| Formula | Case | Theory | Remark | Result |
|---|---|---|---|---|
| regular bond between two silicon atoms near the Si(001)/SiO$_{2}$ interface | 0.2 Å into the amorphous SiO2 from interface 2, total charge 0, reaction: Si-Si + H2O → Si-OH + H-Si | RPBE + transition-state theory with a kT/h prefactor | one path at one site in one model; the bonds that change differ from those named; an end point may not be fully relaxed; not checked against measurements | common logarithm of the forward rate coefficient in s⁻¹, with zero-point correction, at 125 °C -14.7; common logarithm of the forward rate coefficient in s⁻¹, with zero-point correction, at 400 °C -3.2; base-10 logarithm of the reverse rate constant (s⁻¹) including zero-point energy at 125 °C -7.0; base-10 logarithm of the reverse rate constant (s⁻¹) including zero-point energy at 400 °C 1.4 |
| near-interfacial Ge DB with three back bonds to Si in a stack of SiO$_{2}$ on strain-relaxed (001) Si$_{0.75}$Ge$_{0.25}$ | 0.5 Å into the Si0.75Ge0.25 from interface 2, total charge 0, reaction: Ge• + H2 → Ge-H + H | HISS + transition-state theory with a kT/h prefactor | one path at one site in one model; the same calculation in HSE06 missed its lab check | common logarithm of the forward rate coefficient in s⁻¹, with zero-point correction, at 125 °C -2.8; common logarithm of the forward rate coefficient in s⁻¹, with zero-point correction, at 400 °C 3.9 |
| C dangling bond back-bonded to three Si atoms near the interface of SiO$_{2}$ on the polar faces of 4H-SiC (model 3) | 0.8 Å into the 4H-SiC from interface 2, the C face, (000-1), of 4H-SiC against SiO2, total charge 0, reaction: C• + H2 → C-H + H | LC-ωPBE + transition-state theory with a kT/h prefactor | one path at one site in one model; the same calculation in HSE06 missed its lab check | common logarithm of the forward rate coefficient in s⁻¹, with zero-point correction, at 125 °C 5.8; common logarithm of the forward rate coefficient in s⁻¹, with zero-point correction, at 400 °C 8.9; base-10 logarithm of the reverse rate constant (s⁻¹) including zero-point energy at 125 °C 4.9; base-10 logarithm of the reverse rate constant (s⁻¹) including zero-point energy at 400 °C 8.4 |
| regular In-O bonding site near the all-amorphous interface of Al$_{2}$O$_{3}$ on InGaZnO$_{4}$ | 2.0 Å into the amorphous InGaZnO4 from interface 1, total charge 0, reaction: among the atoms of In-O + HF, a step that breaks In-O, In-O, In-O, In-O, Zn-O, O-Al and O-H and forms In-O, In-O, In-F, In-O, O-Al, O-Al and O-H | RPBE + transition-state theory with a kT/h prefactor | one path at one site in one model; a more direct path may be much lower; not checked against measurements | common logarithm of the forward rate coefficient in s⁻¹, with zero-point correction, at 125 °C 4.8; common logarithm of the forward rate coefficient in s⁻¹, with zero-point correction, at 400 °C 8.3; base-10 logarithm of the reverse rate constant (s⁻¹) including zero-point energy at 125 °C 1.1; base-10 logarithm of the reverse rate constant (s⁻¹) including zero-point energy at 400 °C 6.1 |